Calculations on Cl substituting for Al at the Σ5 (310)[001] symmetric tilt grain boundary in NiAl with the CsCl structure (solute coverage of one atom per 0.78 nm²) with GGA-PBEsol (remark: not checked against measurements; the solute relaxes over 1 Å off that site) yield a lowest segregation energy, referenced to a substitutional site in bulk NiAl (negative values favour segregation) of -1.84 eV.